First-principles data

Ba3Ta4O12 [Im-3m] / r2SCAN / mean phonon frequency (Ba) 120 cm-1 / mean phonon frequency (Ta) 177 cm-1 / mean phonon frequency (O) 418 cm-1
rhombohedral NaInO2 [R-3m], absolute temperature 300 K / r2SCAN / lattice thermal conductivity within one 100 nm grain (a) 10 W/(m K) / lattice thermal conductivity within one 100 nm grain (b) 10 W/(m K) / lattice thermal conductivity within one 100 nm grain (c) 3.2 W/(m K)
orthorhombic YbNiAl2 [Cmcm] / r2SCAN / net moment 0.00 μB/atom
SrGa2O4 [P21/c], holes / r2SCAN + SOC (remark: The holes are so heavy that they may hop rather than move in bands, which the calculation assumes) / Seebeck coefficient at 300 K (doping 1e+18 per cm³) 744 μV/K / Seebeck coefficient at 300 K (doping 1e+19 per cm³) 545 μV/K / Seebeck coefficient at 300 K (doping 1e+20 per cm³) 345 μV/K / Seebeck coefficient at 300 K (doping 1e+21 per cm³) 131 μV/K